DFT results

In7P2Sb5 in R3m | r²SCAN (remark: metallic, and in good metals electrons carry most of the heat; the lattice part leaves out scattering by electrons, so may be too high) | lowest optical phonon at the zone centre (negative if imaginary): 22.20 cm⁻¹ | mean lattice thermal conductivity at 300 K: 9.504 W/(m K) | lattice thermal conductivity across the c axis at 300 K: 10.13 W/(m K) | lattice thermal conductivity along the c axis at 300 K: 8.255 W/(m K) | mean lattice thermal conductivity at 300 K with a single isotope of each element: 9.548 W/(m K)